First-principles data

HfB2 (P6/mmm), dissolved Re, rich limits set by the pure elements or spontaneous vacancies, ignoring other compounds by optB86b-vdW on r2SCAN geometries (remark: the same calculation in r2SCAN missed its lab check; may not be converged with the cell's size; this route is in doubt) → activation energy for Hf-vacancy-mediated diffusion at equilibrium under Hf-rich conditions, referenced to the most stable site 9.97 eV, equilibrium activation energy Q for diffusion via Hf vacancies in the B-rich limit, measured from its lowest-energy site 6.85 eV
HfN (Fm-3m), Ga dissolved, rich limits from the elemental reference phases or the onset of spontaneous vacancy formation, neglecting secondary compound phases by optB86b-vdW on r2SCAN geometries (remark: the same calculation in r2SCAN missed its lab check) → activation energy for Hf-vacancy-mediated diffusion at equilibrium under Hf-rich conditions, referenced to the most stable site 5.56 eV, equilibrium activation energy Q for diffusion via N vacancies in the Hf-rich limit, measured from its lowest-energy site 3.23 eV, equilibrium activation energy Q for diffusion via Hf vacancies in the N-rich limit, measured from its lowest-energy site 3.28 eV, activation energy for N-vacancy-mediated diffusion at equilibrium under N-rich conditions, referenced to the most stable site 7.59 eV